DFT results

InGaZnO4 quenched into the amorphous state at 270 K ps⁻¹, O atom (bonded to 1 Ga and 3 Zn; 3.58 Å from the defect) at interstitial H (charge +1; as a hydroxyl; nearest metals Zn at 2.6 Å, Ga at 2.7 Å, In at 2.7 Å, Zn at 2.7 Å and Zn at 2.8 Å); LAK on r²SCAN geometries (remark: such values missed their lab check; a learned potential made the glass); ¹⁷O quadrupolar coupling constant C_Q: -4.11 MHz